CaMgTe2 [I4_1/amd]; r²SCAN+rVV10; mass per unit volume: 4.55 g/cm3; energy above the lowest-energy combination of other phases: 47 meV per atom; E_coh: 3.69 eV per atom
γ′-V2O5 [Pnma]; r²SCAN; mean specific surface energy of the Wulff polyhedron: 0.35 J m⁻²; largest {hkl} Wulff area fraction: 37 %; equilibrium crystal shape (ECS) flatness: 1.24; crystal elongation from the Wulff construction: 1.52; particle sphericity from the Wulff construction: 0.86; formation energy of a 5 nm nanoparticle: -2.417 eV per atom
ordered Cd0.75Zn0.25Te [Pmn2_1], (230)-oriented surface; r²SCAN+rVV10; surface energy per unit area: 0.3 J m⁻²
Nb4W2NiTl2 [I4/mmm]; r²SCAN; mass per unit volume: 11.90 g/cm3; energy above the lowest-energy combination of other phases: 220 meV per atom; E_coh: 5.47 eV per atom; DOS at the Fermi level: 0.54 per eV per atom
GdTeBr [Pnma]; r²SCAN+rVV10; mean atomic volume: 32 A^3/atom
La7Sb6 [R3], non-spin-polarized; r²SCAN; mean atomic volume: 35 A^3/atom
TiSi39C40 [Cm]; OFR2; ΔEf: -0.2 eV per atom
Nb5S4 [I4/m], (110)-oriented surface; r²SCAN (remark: on (110), next to Nb); r2SCAN activation energy for dissociation of adsorbed H2: 0.36 eV; ETS for H2 dissociation in r2SCAN: 0.02 eV; final-state energy for H2 dissociation onto adjacent sites (r2SCAN): -0.13 eV
PbTaO2N [P3_1]; r²SCAN; mass per unit volume: 10.66 g/cm3; energy above the lowest-energy combination of other phases: 101 meV per atom; E_coh: 6.05 eV per atom
Ca5Pt2Ge2 [Cmce]; r²SCAN; mass per unit volume: 5.48 g/cm3; energy above the lowest-energy combination of other phases: 104 meV per atom; E_coh: 4.06 eV per atom; DOS at the Fermi level: 0.23 per eV per atom
Cd2Sn5Te8 [R-3m]; r²SCAN; ΔEf: -0.3 eV per atom
Y2RuAl [Fm-3m], (111)-oriented surface; r²SCAN; surface energy per unit area: 1.1 J m⁻²